Computed values

reaction Ru(C2H5)Cp(CO)2* → Ru(CH3CH)Cp(CO)2* + H* on Ru(0001) precovered with 10.1 H per nm², 1.59 nm² cell / harmonic transition-state theory on rev-vdW-DF2 (remark: this method missed its lab check on clean surfaces' barriers; the search may have missed a lower arrangement of the layer; may be too fast, as any rise to the separated fragments isn't counted; further bonds break past the saddle) / log10 of the forward rate constant in s⁻¹ at 200 °C: 9.8 / log10 of the forward rate constant in s⁻¹ at 300 °C: 10.2 / log10 of the forward rate constant in s⁻¹ at 400 °C: 10.6 / log10(s_r) at 300 °C, with s_r the reactive sticking coefficient without blocking by the layer: 0.0
the reaction acac* → CH3C(CH)O* + CH3CO* on Al-terminated RuAl(100), acac: acetylacetonate / harmonic transition-state theory on optB88-vdW//rev-vdW-DF2 (remark: the same calculation in rev-vdW-DF2 missed its lab check on barriers) / log10 of the forward rate constant in s⁻¹ at 200 °C: 8.8 / log10 of the forward rate constant in s⁻¹ at 300 °C: 9.6 / log10 of the forward rate constant in s⁻¹ at 400 °C: 10.1 / log10 of the reverse rate coefficient in s⁻¹ per surface site at 300 °C, for unit coverages of the reacting species: 10.6
reaction TiI* + H* → Ti* + HI* on Si-terminated TiSi(210) (axes b < c < a) / harmonic transition-state theory on r²SCAN+rVV10//rev-vdW-DF2 (remark: the same calculation in rev-vdW-DF2 missed its lab check on barriers; probably too high; no saddle, and the path may rise further) / log10 of the forward rate constant in site⁻¹ s⁻¹ at 200 °C and unit coverages: -12.0 / log10 of the forward rate constant in site⁻¹ s⁻¹ at 300 °C and unit coverages: -7.3 / log10 of the forward rate constant in site⁻¹ s⁻¹ at 400 °C and unit coverages: -4.1 / log10 of the reverse rate coefficient in s⁻¹ per surface site at 300 °C, for unit coverages of the reacting species: 12.7
elementary step H₂* + F* ⟶ HF* + H* on F-precovered Mo(110) at 7.1 F per nm², 1.12 nm² cell / harmonic transition-state theory on RPBE//rev-vdW-DF2 (remark: the layer rearranges into a higher form than its reference, and a lower one may exist) / log10 of the forward rate constant in site⁻¹ s⁻¹ at 200 °C and unit coverages: 5.3 / log10 of the forward rate constant in site⁻¹ s⁻¹ at 300 °C and unit coverages: 6.5 / log10 of the forward rate constant in site⁻¹ s⁻¹ at 400 °C and unit coverages: 7.4
AlHF* → AlF* + H* on W(110) / harmonic transition-state theory on optB88-vdW//rev-vdW-DF2 (remark: the same calculation in rev-vdW-DF2 missed its lab check on barriers) / log10 of the forward rate constant in s⁻¹ at 200 °C: 12.6 / log10 of the forward rate constant in s⁻¹ at 300 °C: 12.7 / log10 of the forward rate constant in s⁻¹ at 400 °C: 12.8 / log10 of the reverse rate coefficient in s⁻¹ per surface site at 300 °C, for unit coverages of the reacting species: 11.6
reaction Ir(MeCp)* → Ir(cyclo[C(CH2)CHCHCHCH])* + H* on Ir(211) / harmonic transition-state theory on optB88-vdW//rev-vdW-DF2 (remark: the same calculation in rev-vdW-DF2 missed its lab check on barriers) / log10 of the forward rate constant in s⁻¹ at 200 °C: 6.1 / log10 of the forward rate constant in s⁻¹ at 300 °C: 7.2 / log10 of the forward rate constant in s⁻¹ at 400 °C: 7.9 / log10 of the reverse rate coefficient in s⁻¹ per surface site at 300 °C, for unit coverages of the reacting species: 0.4
surface reaction Al(N(CH₃)₂)F₂(ads) → Al(N(CH₃)₂)F(ads) + F(ads) on NiAl(110) with Al/Ni termination / harmonic transition-state theory on optB88-vdW//rev-vdW-DF2 (remark: the same calculation in rev-vdW-DF2 missed its lab check on barriers) / log10 of the forward rate constant in s⁻¹ at 200 °C: 5.3 / log10 of the forward rate constant in s⁻¹ at 300 °C: 6.8 / log10 of the forward rate constant in s⁻¹ at 400 °C: 7.8 / log10 of the reverse rate coefficient in s⁻¹ per surface site at 300 °C, for unit coverages of the reacting species: 12.4 / log10 of the reactive sticking probability at 300 °C: 0.0
elementary step CCHCHCHCC* + * → CCHCHCHC* + C* on Rh(211) / harmonic transition-state theory on rev-vdW-DF2 (remark: this method missed its lab check on barriers) / log10 of the forward rate constant in s⁻¹ at 200 °C: 0.7 / log10 of the forward rate constant in s⁻¹ at 300 °C: 2.9 / log10 of the forward rate constant in s⁻¹ at 400 °C: 4.5 / log10 of the reverse rate coefficient in s⁻¹ per surface site at 300 °C, for unit coverages of the reacting species: -3.3
removal of one Cl from adsorbed cyclopentadienyltitanium trichloride by AlI₂* to give CpTiCl2* and AlClI₂* on Al-terminated Al₃Ti(110) / harmonic transition-state theory on rev-vdW-DF2 (remark: this method missed its lab check on barriers; the program warned about an electronic state; the path may rise further; only an estimate, as no saddle converged) / log10 of the forward rate constant in site⁻¹ s⁻¹ at 200 °C and unit coverages: 10.5 / log10 of the forward rate constant in site⁻¹ s⁻¹ at 300 °C and unit coverages: 10.8 / log10 of the forward rate constant in site⁻¹ s⁻¹ at 400 °C and unit coverages: 11.0 / log10 of the reverse rate coefficient in s⁻¹ per surface site at 300 °C, for unit coverages of the reacting species: 3.4
conversion of the SiIOC(CH₃)(CHC(CH₃)(O)) adsorbate to acetylacetonate and SiI adspecies at the Si-terminated (011) surface of the MnP-type phase of RhSi (unit cell with b < a < c), acac: acetylacetonate / harmonic transition-state theory on r²SCAN+rVV10//rev-vdW-DF2 (remark: the same calculation in rev-vdW-DF2 missed its lab check on barriers) / log10 of the forward rate constant in s⁻¹ at 200 °C: -2.2 / log10 of the forward rate constant in s⁻¹ at 300 °C: 0.8 / log10 of the forward rate constant in s⁻¹ at 400 °C: 2.8 / log10 of the reverse rate coefficient in s⁻¹ per surface site at 300 °C, for unit coverages of the reacting species: 9.9
reaction CH₃CH* + O* → CH₃C* + OH* on the Cu(111) surface / harmonic transition-state theory on RPBE//rev-vdW-DF2 / log10 of the forward rate constant in site⁻¹ s⁻¹ at 200 °C and unit coverages: 4.6 / log10 of the forward rate constant in site⁻¹ s⁻¹ at 300 °C and unit coverages: 6.1 / log10 of the forward rate constant in site⁻¹ s⁻¹ at 400 °C and unit coverages: 7.2 / log10 of the reverse rate coefficient in s⁻¹ per surface site at 300 °C, for unit coverages of the reacting species: 2.2
reaction AlCl₂* + CuI* → AlCl₂I* + Cu* on the Al-terminated θ-CuAl₂(001) surface / harmonic transition-state theory on rev-vdW-DF2 (remark: this method missed its lab check on barriers; the saddle is only one stage's, and another may be higher; DFT didn't follow the whole path) / log10 of the forward rate constant in site⁻¹ s⁻¹ at 200 °C and unit coverages: 6.2 / log10 of the forward rate constant in site⁻¹ s⁻¹ at 300 °C and unit coverages: 7.2 / log10 of the forward rate constant in site⁻¹ s⁻¹ at 400 °C and unit coverages: 8.0